Computed values

Ti4TaV3C4 (space group R3m); PET-OMAD-S (machine-learned potential); E_form -0.61 eV/atom
LiGaS2 (space group I-42d); mBEEF; E_form -1.19 eV/atom
Ba3ZnO (space group Pm-3m); SCAN; E_form -1.17 eV/atom
Sr2CdAu (space group Amm2); r2SCAN; E_form -0.55 eV/atom
MgSeO4 (space group Pmn21); r2SCAN; E_form -1.53 eV/atom [observed: MgSeO4 (phase not stated): formation enthalpy -968.51 kJ/mol (298 K)]
ordered ZrSe0.5S0.5 (space group Imma); PET-OMAD-S (machine-learned potential); E_form -1.46 eV/atom
wurtz-stannite Ag2ZnSiS4; rev-vdW-DF2 (remark: doubtful: it includes the strain energy of another functional's geometry); E_form -0.57 eV/atom
Al2SSe2 (space group I41md); r2SCAN; E_form -1.06 eV/atom
MgHfBi (space group P4/nmm); r2SCAN; E_form -0.31 eV/atom
ordered Mg0.25Cd0.5Zn0.25Se (space group Pmm2); r2SCAN; E_form -0.95 eV/atom
BaNb2O6 (space group C2/m); LDA; E_form -3.08 eV/atom
Cs2RbTlPd2S4 (space group Cm); r2SCAN; E_form -0.92 eV/atom
MgCd2S3 (space group Immm); r2SCAN; E_form -1.02 eV/atom
FrAgF5 (space group C2/m); HSE06; E_form -1.41 eV/atom
Au2C (space group P63/mmc); r2SCAN; E_form 1.42 eV/atom
Bi2PbSnO6 (space group R-3); TM (remark: doubtful: it includes the strain energy of another functional's geometry); E_form -1.40 eV/atom
Ta2Nb4MoW5 (space group Cm); PBEsol; E_form -0.06 eV/atom
VRu2Zn (space group P4/mmm); vdW-DF-cx (remark: doubtful: it includes the strain energy of another functional's geometry); E_form -0.29 eV/atom
LuZr3N4 (space group Pm-3m); LAK; E_form -1.86 eV/atom
TaV3Nb2Ru2 (space group Fmmm); HSE06; E_form -0.31 eV/atom
Mg6Cu2Pd (space group P-3m1); MACE-MPA-0 (machine-learned potential); E_form -0.18 eV/atom
Sc2NiGa (space group P4/mmm); HSE06; E_form -0.61 eV/atom
BaOsAsO6 (space group P312); PBEsol (remark: not the ground state; doubtful); E_form -1.67 eV/atom
MoNiSi2 (space group Cm); RPA@r2SCAN; E_form -0.20 eV/atom
Y3Zr (space group Pmm2); optB88-vdW; E_form 0.07 eV/atom
Hf2Nb2CN3 (space group P4mm); r2SCAN; E_form -1.41 eV/atom
ordered HgGe0.5Si0.5Bi2 (space group I-4); rev-vdW-DF2; E_form 0.27 eV/atom
FeC2N2SeS (space group Cm); r2SCAN+rVV10 (remark: not the ground state); E_form 0.14 eV/atom
Co5Ga (space group Cmmm); optB88-vdW (remark: doubtful: it includes the strain energy of another functional's geometry); E_form -0.03 eV/atom
CoGe2 (space group Pnnm); optPBE-vdW; E_form -0.04 eV/atom
TiIrPtCo (space group Pmmm); optB88-vdW; E_form -0.68 eV/atom
FeSi2 (space group Fmmm); PBEsol; E_form -0.42 eV/atom [observed: FeSi2 (β, Cmce): formation enthalpy -81.2 kJ/mol]